With HSE06, we obtain for O_i near the a-Al₂O₃/a-In₃GaZn₂O₈ interface (interface 1, depth 2.3 Å (a-Al₂O₃), coordinated by 2 O at charge +2 and by 1 Al, 1 In, 1 Zn at charge -2) (remark: one site in one model; the defect moves or rebonds away from this site; its depth differs with its charge; this method missed its lab check) an effective correlation energy U (charge 0) of 0.86 eV and an effective correlation energy U (charge -1) of -0.09 eV.
With HSE06, we obtain for N substituting for O near the a-Al₂O₃/a-InGaZnO₄ interface (site with 2 In and 2 Zn neighbors in amorphous InGaZnO₄, 1.8 Å away from interface 2) (remark: one site in one model; includes a wider rearrangement of the stack; not converged with the cell's size; this method missed its lab check) an effective correlation energy U (charge +1) of 0.05 eV.
With r²SCAN, we obtain for interstitial Ti near the interface of SiO2 on Si(001) (model 2) (1.0 Å into the Si from interface 1, bonded to 3 O + 1 Si at charge +2, bonded to 3 O + 1 Si at charge -1) (remark: one site in one model) an effective correlation energy U (charge 0) of 0.31 eV.
With r²SCAN, we obtain for interstitial Si near the interface of Si4O5N2 on Si(001) (on the amorphous Si₄O₅N₂ side of interface 1 at 0.3 Å, 1 N + 3 Si neighbours in the +2 state and 1 O + 2 Si in the -2 state) (remark: one site in one model; includes a wider rearrangement of the stack; the defect moves or rebonds away from this site; a charge may be bound only by the small cell; the same calculation in HSE06 missed its lab check) an effective correlation energy U (charge -1) of -0.88 eV.
Calculations on interstitial H near the interface of SiO2 on relaxed Si0.75Ge0.25(001) (8.6 Å into Si₀.₇₅Ge₀.₂₅ from interface 1, Si coordination 2 (charge +1) and 1 (charge -1)) with TASK (remark: one site in one model; its depth differs with its charge; the same calculation in HSE06 missed its lab check) yield an effective correlation energy U (charge 0) of -0.37 eV.
With HSE06, we obtain for a Ge vacancy near the interface of SiO2 on Si0.5Ge0.5(001) strained to Si (9.1 Å into the Si0.5Ge0.5 from interface 2, at a site bonded to 2 Ge + 2 Si) (remark: one site in one model; a nearby site is lower; a lower state of another sort isn't counted; not converged with the cell's size; this method missed its lab check) an effective correlation energy U (charge -1) of 0.35 eV, an effective correlation energy U (charge -2) of 0.50 eV and an effective correlation energy U (charge -3) of 0.29 eV.
Calculations on O_i near the a-Al₂O₃/a-InGaZn₄O₇ interface (6.4 Å from interface 2 in a-InGaZn₄O₇, bonded to 3 In for q = 0 and to 3 In for q = -2) with r²SCAN (remark: one site in one model; includes a wider rearrangement of the stack; the defect moves or rebonds away from this site; not converged with the cell's size; its depth differs with its charge; the same calculation in HSE06 missed its lab check) yield an effective correlation energy U (charge -1) of -0.27 eV.
With r²SCAN, we obtain for substitutional Ti at the Si site near the interface between SiO₂ and the polar faces of 4H-SiC (in 4H-SiC at a depth of 1.3 Å from its C-face (0001̄) interface with SiO₂ (no. 2), 4 C in the site's first shell) (remark: one site in one model; includes a wider rearrangement of the stack; its depth differs with its charge) an effective correlation energy U (charge -1) of -1.08 eV.
Calculations on the As_Ga defect near the Al₂O₃/In₀.₅Ga₀.₅As(001) interface with cation termination (9.3 Å into the In0.5Ga0.5As from interface 2, the lower cation-terminated (001) face of In0.5Ga0.5As against Al2O3, at a site bonded to 4 As) with HISS (remark: one site in one model; the same calculation in HSE06 missed its lab check) yield an effective correlation energy U (charge +1) of 0.34 eV.
Calculations on O interstitial close to the Ge(001)/HfO₂ interface (1.1 Å into the Ge from interface 1, the upper (001) face of Ge against HfO2, bonded to 2 Ge at charge +2, bonded to 1 Ge + 1 Hf at charge -2) with r²SCAN (remark: one site in one model; includes a wider rearrangement of the stack; its rebonding leaves an atom further out short of a bond; not converged with the cell's size; its depth differs with its charge; the same calculation in HSE06 missed its lab check) yield an effective correlation energy U (charge 0) of 1.62 eV and an effective correlation energy U (charge -1) of -1.04 eV.
With TASK, we obtain for O_i near the a-HfO₂/a-In₂O₃ interface (interface 1, depth 2.5 Å into a-HfO₂, CN(Hf) = 2 and CN(O) = 1 for charge +2, CN(Hf) = 3 for charge -2) (remark: one site in one model; its depth differs with its charge; the same calculation in HSE06 missed its lab check) an effective correlation energy U (charge +1) of 0.17 eV.
With HSE06, we obtain for O_i near the a-HfO₂/a-In₃GaZn₂O₈ interface (4.3 Å deep in a-In₃GaZn₂O₈ from interface 2, coordination 2 In + 2 Zn (q = +2), 3 In + 1 Zn (q = -2)) (remark: one site in one model; the defect moves or rebonds away from this site; its depth differs with its charge; this method missed its lab check) an effective correlation energy U (charge +1) of 0.66 eV.